- vanadium hafnium tantalum carbide (VHfTaC₃) (space group P3̄m1), uniaxial strain ε = -0.8% along [0001]: rVV10 density of states N(E) averaged over approximately E_F ± 0.4 eV 0.340 states/eV per atom
- tungsten molybdenum chromium nitride (WMo₆CrN₈) (space group Pm), (001) plane strained biaxially by -2%: r2SCAN density of states N(E) averaged over approximately E_F ± 0.4 eV 0.414 states/eV per atom
- tantalum niobium nitride (Ta₂NbN₃) (space group Pmc2₁), +1.5% (100) biaxial strain, out-of-plane dimension fixed: PBE density of states N(E) averaged over approximately E_F ± 0.4 eV 0.129 states/eV per atom, energy difference ΔE with respect to the unstrained lattice 10.94 meV per atom, mean biaxial stress (tension positive) 10.07 GPa
- MgMnZnN3 (space group Cc), no spin: PBE (remark: doubtful) density of states N(E) averaged over approximately E_F ± 0.4 eV 0.599 states/eV per atom
- Ta3Nb5N8 (space group P3m1), +1.5% biaxial strain in the (0001) plane: r2SCAN density of states N(E) averaged over approximately E_F ± 0.4 eV 0.085 states/eV per atom, energy difference ΔE with respect to the unstrained lattice 11.65 meV per atom, mean biaxial stress (tension positive) 11.25 GPa
- V6AlSiC4 (space group P-6m2): PBE density of states N(E) averaged over approximately E_F ± 0.4 eV 0.587 states/eV per atom
- rock salt InN: BLYP (remark: doubtful) density of states N(E) averaged over approximately E_F ± 0.4 eV 0.100 states/eV per atom
- ordered Ta₀.₂₅Nb₀.₇₅Se₂ (space group P2/m): PBEsol density of states N(E) averaged over approximately E_F ± 0.4 eV 0.644 states/eV per atom